Relaxed structures from a DFT study of interstitial Co in MgZn3Se4 (P-43m)

They can include metastable forms and reference structures, such as a clean host or a free molecule. Learned potentials proposed many of the starting structures, and made any amorphous part.

A periodic cell (CoMg6Se24Zn18, net moment 1 μB), relaxed in DD-RSH-CAM:
49
Lattice="-5.7376 -5.7376 5.7376 -5.7376 5.7376 5.7376 -5.7376 0 -11.4751" pbc="T T T"
Se -9.927 -1.561 -7.186
Se -7.268 1.448 -7.163
Zn -8.4 -3.092 -5.909
Mg -11.393 -0.078 -5.755
Mg -5.7 0.057 -5.786
Zn -8.621 2.884 -5.73
Se -9.999 1.455 -4.307
Se -10.276 -4.448 -4.123
Se -7.045 -1.185 -4.092
Co -8.349 -3.127 -3.466
Zn -11.439 2.889 -2.951
Zn -2.875 0.003 -2.879
Zn -5.747 2.86 -2.881
Zn -11.59 -2.859 -2.808
Zn -8.612 0.137 -2.769
Se -12.84 1.3 -1.728
Se -10.016 -1.457 -1.456
Se -7.225 -4.269 -1.443
Se -4.216 -1.473 -1.428
Se -7.176 1.533 -1.371
Se -10.036 4.215 -1.412
Zn -8.599 -2.833 0.046
Mg -5.708 -0.006 -0.017
Mg -11.532 0.054 0.013
Zn -8.611 2.875 0.083
Se -10.001 -4.258 1.457
Se -12.944 -1.459 1.461
Se -7.161 -1.444 1.46
Se -10.011 1.432 1.493
Se -4.263 1.439 1.46
Se -7.183 4.286 1.483
Zn -5.696 -2.865 2.849
Zn -14.395 -0.082 2.884
Zn -8.576 -0.015 2.883
Zn -2.873 -0.043 2.863
Zn -5.728 2.84 2.866
Zn -11.41 2.904 2.875
Se -7.19 -4.272 4.226
Se -10.007 -1.481 4.257
Se -7.14 1.409 4.29
Zn -8.612 -2.922 5.701
Mg -11.486 -0.047 5.696
Zn -8.566 2.812 5.731
Mg -5.79 5.691 5.655
Se -7.192 -1.514 7.118
Se -10.047 1.436 7.133
Se -7.206 4.26 7.166
Zn -8.652 -0.082 8.455
Se -10.005 -1.466 9.982

A periodic cell (CoMg6Se24Zn18, charge +2, net moment 3 μB), relaxed in DD-RSH-CAM:
49
Lattice="-5.7376 -5.7376 5.7376 -5.7376 5.7376 5.7376 -5.7376 0 -11.4751" pbc="T T T"
Se -7.226 1.483 -7.22
Se -10.028 4.281 -7.177
Zn -8.617 2.874 -5.76
Zn -8.783 -2.879 -5.741
Mg -5.745 0.173 -5.722
Se -10.056 -4.315 -4.264
Se -7.194 -1.469 -4.289
Se -10.014 1.434 -4.324
Zn -11.493 2.853 -3.035
Zn -11.509 -2.874 -2.894
Zn -2.859 0.003 -2.858
Zn -8.698 0.105 -2.778
Zn -5.746 -2.868 -2.701
Se -9.992 -1.507 -1.502
Se -7.15 1.438 -1.468
Se -7.216 -4.304 -1.421
Se -4.262 -1.445 -1.447
Se -12.922 1.45 -1.439
Se -10.032 4.266 -1.439
Zn -8.592 -2.858 0.02
Mg -11.485 -0.184 -0.007
Mg -5.699 0.002 0.034
Mg -0.041 0.002 -0.027
Co -11.487 2.861 0.004
Zn -8.429 2.867 0.012
Se -1.484 -1.453 1.441
Se -7.195 -1.449 1.445
Se -10.035 1.449 1.439
Se -9.983 -4.246 1.49
Se -12.972 -1.501 1.499
Se -4.257 1.474 1.471
Se -7.17 4.292 1.486
Zn -14.288 0.064 2.817
Zn -11.444 -2.859 2.885
Zn -5.771 -2.873 2.868
Zn -8.536 -0.085 2.942
Zn -2.881 -0.006 2.863
Zn -5.715 2.856 2.868
Se -7.218 -4.262 4.274
Se -4.304 -1.452 4.254
Se -10.029 -1.45 4.292
Se -7.21 1.48 4.253
Zn -8.612 -2.869 5.738
Mg -5.772 -0.001 5.695
Zn -8.61 2.857 5.727
Mg -11.451 0.009 5.769
Se -7.187 -1.452 7.184
Se -10.01 1.489 7.214
Zn -8.72 -0.117 8.498
